Calculated properties

DFT (PBE) predicts that rhombohedral SrAl2HfO6 (R32) has a calculated smallest direct gap of 3.689 eV.

AM05 gives monoclinic Sn2Ge3SiN8 (C2/m) (remark: doubtful: it includes the strain energy of another functional's geometry) a formation energy of -0.11 eV per atom.

DFT (PBE) predicts that tetragonal TaNb2Ru3 (P4/mmm) (-2.4% equibiaxial strain in (100)) has a density of states within about 0.2 eV of the Fermi level of 1.076 states/eV per atom, an energy relative to the unstrained cell of 18.60 meV/atom and a mean in-plane stress, positive in tension of -6.966 GPa.

DFT-LDA predicts that monoclinic Pb3SnTi2O9 (Cm) (uniaxial strain ∥ [010]: +1%) (remark: doubtful: the cell may not be fully relaxed) has a mean transverse strain of -0.275 %.

HSE06@PBE predicts that wurtzite magnesium telluride (+2.4% [0001] uniaxial strain, lateral dimensions fixed) has a calculated band gap of 2.97 eV. Measurements on unstrained MgTe (β, wurtzite, P63mc) find a band gap of 3.49 eV (direct).

AM05 predicts that PbZnSSe (P4/mmm) has a density of states within about 0.2 eV of the Fermi level of 0.217 states/eV per atom and a mean Fermi velocity of 7.178 10⁵ m/s.

DFT (PBEsol) gives trigonal NiCuIn3 (P3m1) (uniaxial strain ∥ [1-100]: -0.5%) a density of states within about 0.2 eV of the Fermi level of 0.226 states/eV per atom, an energy relative to the unstrained cell of 0.163 meV/atom and a uniaxial stress, positive in tension of -0.501 GPa.

DFT (PBEsol) predicts that trigonal lithium thiogallate (P3m1) has a lowest optical phonon at the zone centre (negative if imaginary) of 74.64 cm⁻¹.